{"formula": "3R-molybdenum(IV) sulfide", "case": "Bi substitutional on Mo, with the pure elements as reservoirs", "xc": "HSE06", "remark": "a hybrid suits this metal reservoir poorly; not checked against measurements", "formation energy with Fermi level in mid gap [eV]": 6.43, "most stable charge with Fermi level in mid gap [e]": -1, "formation energy with Fermi level at valence band top (charge 0) [eV]": 6.91, "formation energy with Fermi level at valence band top (charge -1) [eV]": 7.08, "formation energy with Fermi level at valence band top (charge -2) [eV]": 8.16}
{"formula": "B in place of one Ni atom in the top plane of the ferromagnetic Ni(111) surface", "xc": "r2SCAN+rVV10 on rescaled rev-vdW-DF2 geometries", "remark": "the same calculation in rev-vdW-DF2 missed its lab check on pure metals", "substitution energy (B taken from gaseous BH3 minus 3/2 H2, Ni returned to ferromagnetic solid Ni) [eV]": -0.65, "segregation energy (from the like site 4.0 Å deep, negative if this site is favored) [eV]": -0.41}
{"formula": "(100) surface of Si₀.₅Ge₀.₅ with each dimer capped by OH at silicon and H at germanium, the groups alternating sides along the row", "case": "O atom (bonded to Ru, and to Si of the surface; one of 2 alike) of intact adsorbed RuO4, coverage 0.82 per nm²", "xc": "r2SCAN ΔSCF on r2SCAN+rVV10 geometries", "remark": "not checked against measurements; one random arrangement of the alloy; at best metastable, as a reacted form is lower; a bond of the surface opens; less sure, as electrons probably drifted into a level that the hole pulls down", "core-level O 1s binding-energy shift (relative to O bonded to Ru in gaseous RuO4) [eV]": -4.40, "final-state (screening) part of the O 1s shift (relative to O bonded to Ru in gaseous RuO4) [eV]": -1.86}
{"formula": "amorphous InGaZnO₄ surface carrying 6.9 × 10¹⁴ OH/cm²", "case": "band of the Mo-Cl stretch of Cl bonded to Mo (mixed with the In-O stretch of OH bonded to Ga and In; one mode per cell) at the reacting site before the step O-MoO2Cl* + H2O → O-MoO2(OH)* + HCl (earlier: MoO2Cl2 binds at O-H and loses Cl as HCl), 1.2 nm² cell", "xc": "rev-vdW-DF2", "remark": "one small patch, and a learned potential made the glass", "mean length of the stretching bonds [Å]": 2.332}
{"formula": "V_O + 2H defect close to the interface of HfO₂/SiO₂ on Si₀.₇₅Ge₀.₂₅(001) strained to match Si", "case": "2.8 Å into the amorphous SiO2 from interface 1, the upper (001) face of Si0.75Ge0.25 against SiO2", "xc": "HISS", "remark": "one site in one model; shallow levels aren't counted", "stable charge across the gap of Si0.75Ge0.25 [e]": 0.00}
{"formula": "monoclinic hafnium dioxide", "sg": "P2₁/c", "case": "complex formed by an Al substitutional on Hf and a W substitutional on Hf, charge -1, spin 1, about C1 symmetry, nucleus: Al with 6 O at 1.85 to 2.12 Å, part of the defect, 3.35 Å from the atom with the most spin", "xc": "HSE06", "remark": "the isotropic part lacks core polarization", "principal ²⁷Al hyperfine value (smallest in size) [MHz]": 17.6, "principal ²⁷Al hyperfine value (middle in size) [MHz]": 17.6, "principal ²⁷Al hyperfine value (largest in size) [MHz]": 20.4}
{"formula": "indium(III) phosphide", "case": "Rh substitutional on In, net spin 2 μB at charge 0 and 3 μB at charge -1", "xc": "DD-r2SCAN", "remark": "the spin is unsure", "transition level above valence band (0/-1) [eV]": 0.83, "transition level below conduction band (0/-1) [eV]": 0.65, "experiment": "InP (F-43m): defect level above the valence band 0.73 eV (for Rh, single acceptor, substitutional on cation site, hole trap, approximate, deep level transient spectroscopy)"}
{"formula": "the gas-phase dissociative electron attachment e⁻ + La(iPr-fmd)3 → La(iPr-fmd)2⁻ + iPr-fmd", "case": "iPr-fmd: N,N'-diisopropylformamidinato", "xc": "r2SCAN-D4//ωB97X-D3(BJ)", "remark": "not checked against measurements", "thermochemical threshold energy at 0 K [eV]": 4.61}
{"formula": "HF-modified (5.5 nm⁻²) reconstructed a-SiO₂ surface with free OH", "case": "recoil ejection of OSiF2(OH) from the surface, kick along the outward normal to the group OSiF2(OH) as a whole, which has 1 O-Si bond to the surface and whose O lies 2.54 Å below the highest atom, 1.45 nm² cell at 0 K", "xc": "RPBE on r2SCAN geometries", "remark": "not checked against measurements; a learned potential made the glass", "frozen-atom removal energy (to take neutral OSiF2(OH) far away with every atom frozen) [eV]": 6.67}
{"formula": "pristine Ru(0001)", "case": "band of the bend of CH bonded to two C and Ru (mixed with the bend of CH bonded to two C; skeletal bend at CH bonded to two C and Ru; the 5th highest in wavenumber of 6 such; 2 modes per cell) at the reacting site before the step C5H5* + H* → CpH (earlier: CpH dissociates at a bond to H), 1.0 nm² cell", "xc": "r2SCAN+rVV10", "share of the named motion in the band [%]": 55}
{"formula": "bare anatase TiO2(101)", "case": "C atom (bonded to H and 2 C) of intact adsorbed pyrrole, coverage 0.86 per nm²", "xc": "r2SCAN ΔSCF on r2SCAN+rVV10 geometries", "core-level C 1s binding energy (from the vacuum level of the adsorbate-free surface, calibrated to one measured line) [eV]": 289.47}
{"formula": "clean Si0.75Ge0.25(001)-2×1", "case": "band of the antisymmetric Ge-H stretch of GeH3 bonded to Si (one mode per cell) at the reacting site after the step GeH4(g) → GeH3* + H* (at the two atoms of one dimer (bare Si and bare Si)), 2.4 nm² cell", "xc": "rev-vdW-DF2", "remark": "not checked against measurements; the product may have lower forms", "infrared intensity (per cell, field normal to the surface) [km/mol]": 0.3}
{"formula": "gas-phase dissociative ionization e⁻ + Hnacnac → CH3NC(CH3)CHC(CH3)NH⁺ (rearranged) + CH3 + 2 e⁻", "case": "parent molecule: N,N'-dimethyl-2,4-pentanediimine (enamine)", "xc": "CCSD(T)//ωB97X-D3(BJ)", "thermochemical threshold energy at 0 K [eV]": 7.88}
{"formula": "corundum (aluminium oxide)", "case": "complex formed by a Mg substitutional on Al and a H interstitial, net spin 2 μB at charge +2 and 1 μB at charge +1", "xc": "HISS", "remark": "it has rearranged away from the named sites; one charge is never the lowest (negative U); such barriers missed their lab check, and real ones can be far lower", "classical capture barrier from the configuration-coordinate curves (hole capture at charge +1) [eV]": 0.06, "Marcus capture barrier (hole capture at charge +1) [eV]": 0.06}
{"formula": "amorphous gallium-zinc oxide (5:1 Ga:Zn)", "case": "Ga atom (bonded to 5 O; 3.13 Å from the defect) at an O vacancy holding one H (charge +1; as H on metal; the missing O was bonded to 3 Ga; nearest metals Ga at 1.9 Å, Ga at 2.0 Å, Ga at 2.3 Å, Ga at 3.4 Å and Ga at 3.4 Å)", "xc": "LAK on r2SCAN geometries", "remark": "such values missed their lab check; a learned potential made the glass; the sign means little, as η is near 1", "quadrupole coupling C_Q of ⁷¹Ga [MHz]": 6.0}
{"formula": "rhodium aluminide", "sg": "Pm3̄m", "case": "La diffusion by exchange with a vacancy, on Rh's site, paired with a vacancy of Rh", "xc": "r2SCAN", "remark": "not checked against measurements; an upper bound; activation energies built on it missed their lab check", "migration barrier (in all three dimensions) [eV]": 3.35, "top of the highest hop in which the guest moves (above the lowest guest-vacancy pair) [eV]": 0.62}